Q: What does DFT (PBEsol) give for Ga2AlSb2P in Imm2, orthorhombic?
A: The softest optical mode frequency at q = 0 (negative if unstable) is 52.67 1/cm.

Q: What does PET-OMat-S (machine-learned potential) give for HfAu4Zn in F-43m, cubic?
A: The softest optical mode frequency at q = 0 (negative if unstable) is -66.83 1/cm.

Task: estimate the DFT (PBEsol) result for CoIrAgAl3 in I4/mmm, tetragonal.
Answer: softest optical mode frequency at q = 0 (negative if unstable) 69.48 1/cm

Q: What does MACE-MPA-0 (machine-learned potential) give for Sr2P2O5 in Immm, orthorhombic (remark: doubtful: it relaxed to a cell whose proportions differ from the given one's by over 8%)?
A: The softest optical mode frequency at q = 0 (negative if unstable) is -496.3 1/cm.